Computed values

EAM (force field) run on Ni3Al4 [R-3m, no. 166] (remark: doubtful: it relaxed to a cell whose proportions differ from the given one's by over 8%) finished: modulus of rigidity (Hill average) = 34.16 GPa, Young's modulus E in the Hill approximation = 88.91 GPa, elastic constant C11 = 117.6 GPa, elastic constant C12 = 49.38 GPa, elastic constant C13 = 47.79 GPa, elastic constant C33 = 150.2 GPa
PBEsol run on ordered Si1.5Ge0.5C [I-4m2, no. 119] finished: ΔH_f = 0.15 eV per atom
PBE run on Sr2HfTiO6 [I4/m, no. 87], (100)-oriented surface, 11.2 Å thick layer finished: conduction band minimum below the vacuum level = 3.24 eV
PBEsol run on Nb2W3 [I4/mmm, no. 139] finished: N(E) within ~0.4 eV of E_F = 0.540 states/eV per atom
r2SCAN run on L11 PtCu [R-3m, no. 166], (10-10)-oriented surface, 3.9 Å thick layer finished: N(E) within ~0.2 eV of E_F = 0.774 states/eV per atom
PET-OMAD-S (machine-learned potential) run on HgCdSeTe [R3m, no. 160], neutral Te vacancy defect (Vac_Te), relative to the pure elements, supercell of 28 atoms finished: E_form = 1.26 eV
HSE06@PBE run on Ge5Si [Imm2], (010) surface, 18.1 Å film, hydrogen-capped finished: calculated E_g = 1.03 eV
PBEsol run on NiTeSe [P3m1, no. 156] finished: average volume per atom = 19.3 Å³/atom
LDA run on Mg3Se2S [Cmc21] finished: m_e* = 0.20 m_e
r2SCAN run on YAl2 [Fd-3m], neutral Y vacancy, 48-atom cell (remark: doubtful: the average over energy may be far from the value at the Fermi level itself, and can even change the other way) finished: N(E) within ~0.4 eV of E_F = 0.468 states/eV per atom
r2SCAN run on Sc2GaAlO6 [R3, no. 146], Zn on the Ga site (Zn_Ga), 1/4 substitution finished: cell length a = 5.109 Å, lattice parameter c = 13.77 Å, average bond length at the dopant site (6 nearest neighbors) = 2.075 Å, volume change per atom = 0.434 %
r2SCAN run on AgCuAl3 [P3m1, no. 156], (11-20)-oriented surface, 6.3 Å thick layer finished: γ_surf = 0.94 J/m2
HSE06@PBE run on 2H-tin(IV) sulfide, two-dimensional structure, N = 3 layers finished: ionization energy = 7.22 eV; vs expt.: SnS2 (P-3m1): ionisation energy 6.44 eV (single crystal, 300 K, slight surface contamination, possible band bending, XPS)
rev-vdW-DF2 run on HfSeTe [P3m1, no. 156], two-dimensional structure, 1 monolayer finished: cleaving energy = 0.34 J/m2
LDA run on ZrSi5N8 [I-4, no. 82], neutral Si vacancy defect (Vac_Si) (site 2 of 2), relative to the pure elements, supercell of 28 atoms (remark: doubtful: the cell, or its vacuum, may be too small for this result) finished: E_form = 8.39 eV
PBEsol run on hcp ruthenium metal, (10-10)-oriented surface, 11.6 Å thick layer finished: mean nearest-neighbor separation = 2.609 Å, film thickness (nucleus to nucleus) = 9.889 Å, separation of the closest pair of atoms = 2.590 Å